First-principles data

a-InGaZnO4 at a low density of 5.53 g/cm³, Ga atom (bonded to 4 O; 3.48 Å from the defect) at an O vacancy holding one H (charge +1; as H on metal; the missing O was bonded to 2 In and 1 Ga; nearest metals Ga at 2.0 Å, In at 2.1 Å, In at 2.7 Å, Ga at 3.0 Å and Zn at 3.3 Å) by LAK on r²SCAN geometries (remark: such values missed their lab check; a learned potential made the glass) => quadrupole coupling C_Q of ⁷¹Ga 21.9 MHz
amorphous multicomponent oxide with In, Ga and Zn cations in a mole ratio of 3:2:1, Ga atom (bonded to 5 O; to 6 O without the defect; 2.05 Å from the defect) at an O vacancy holding one H (charge +1; as H on metal; the missing O was bonded to 3 In and 1 Ga; nearest metals Ga at 2.1 Å, In at 2.2 Å, In at 2.3 Å, In at 2.6 Å and Zn at 3.6 Å) by r²SCAN (remark: such values missed their lab check; a learned potential made the glass) => quadrupole coupling C_Q of ⁷¹Ga 11.1 MHz, field-gradient asymmetry η 0.24
amorphous In-Ga-Zn oxide (In:Ga:Zn = 1:2:1), Ga atom (neighbours O at 1.85, 1.86 and 1.93 Å; H at 1.54 Å; nearest metal Ga at 2.86 Å; 1.54 Å from the defect) at interstitial H (charge -1; as H on metal; nearest metals Ga at 1.5 Å, Ga at 2.7 Å, In at 2.8 Å, Ga at 3.0 Å and Ga at 3.0 Å) by LAK on r²SCAN geometries (remark: such values missed their lab check; a learned potential made the glass; usually not the lowest form at this charge; includes a lasting rearrangement of the glass) => quadrupole coupling C_Q of ⁷¹Ga 24.1 MHz, field-gradient asymmetry η 0.73
amorphous multicomponent oxide with In, Ga and Zn cations in a mole ratio of 1:3:2, Ga atom (neighbours O at 1.79, 1.81, 1.87 and 2.11 Å; nearest metal Ga at 3.13 Å; 3.92 Å from the defect) at an O vacancy (charge +2; the missing O was bonded to 3 Ga; nearest metals Ga at 1.9 Å, Ga at 1.9 Å, Ga at 2.4 Å, Zn at 2.7 Å and Zn at 3.1 Å) by r²SCAN (remark: such values missed their lab check; a learned potential made the glass; the sign means little, as η is near 1) => quadrupole coupling C_Q of ⁷¹Ga 25.0 MHz, field-gradient asymmetry η 0.97
amorphous multicomponent oxide with In, Ga and Zn cations in a mole ratio of 2:3:1, Ga atom (bonded to 5 O; 3.41 Å from the defect) at interstitial H (charge -1; as H on metal; nearest metals Ga at 1.8 Å, In at 2.0 Å, Ga at 2.8 Å, Ga at 3.0 Å and Ga at 3.2 Å) by HSE06 on r²SCAN geometries (remark: such values missed their lab check; a learned potential made the glass; usually not the lowest form at this charge) => quadrupole coupling C_Q of ⁷¹Ga -11.4 MHz
amorphous multicomponent oxide with In, Ga and Zn cations in a mole ratio of 1:1:4, Ga atom (bonded to 4 O; 3.44 Å from the defect) at an O vacancy (charge +2; the missing O was bonded to 1 In and 3 Zn; nearest metals Zn at 2.0 Å, Zn at 2.3 Å, In at 2.4 Å, Zn at 2.6 Å and Zn at 3.3 Å) by r²SCAN (remark: such values missed their lab check; a learned potential made the glass) => quadrupole coupling C_Q of ⁷¹Ga -12.9 MHz, field-gradient asymmetry η 0.59
Ga2O3 (amorphous), Ga atom (bonded to 6 O; 3.28 Å from the defect) at an O vacancy holding two H (charge 0; as two H on metals; the missing O was bonded to 3 Ga; nearest metals Ga at 1.8 Å, Ga at 1.8 Å, Ga at 2.5 Å, Ga at 3.1 Å and Ga at 3.5 Å) by r²SCAN (remark: such values missed their lab check; a learned potential made the glass) => quadrupole coupling C_Q of ⁷¹Ga 9.3 MHz, field-gradient asymmetry η 0.34
amorphous InGaO_x (In/Ga = 1/1), Ga atom (bonded to 5 O; 3.62 Å from the defect) at an O vacancy (charge +2; the missing O was bonded to 1 In and 2 Ga; nearest metals Ga at 1.9 Å, In at 2.5 Å, Ga at 2.7 Å, In at 3.4 Å and Ga at 3.5 Å) by LAK on r²SCAN geometries (remark: such values missed their lab check; a learned potential made the glass; includes a lasting rearrangement of the glass; the sign means little, as η is near 1) => quadrupole coupling C_Q of ⁷¹Ga -12.5 MHz
amorphous In-Ga-Zn oxide (In:Ga:Zn = 4:2:3), Ga atom (bonded to 4 O; 2.71 Å from the defect) at an O vacancy holding one H (charge -1; as H on metal; the missing O was bonded to 1 In, 1 Ga and 2 Zn; nearest metals Zn at 1.6 Å, In at 2.0 Å, In at 2.2 Å, Zn at 2.3 Å and Ga at 3.0 Å) by r²SCAN (remark: such values missed their lab check; a learned potential made the glass; it may ionize in a larger cell; metals trap two of the electrons, and in HSE06 such forms are almost never as stable as charge +1) => quadrupole coupling C_Q of ⁷¹Ga 20.3 MHz, field-gradient asymmetry η 0.82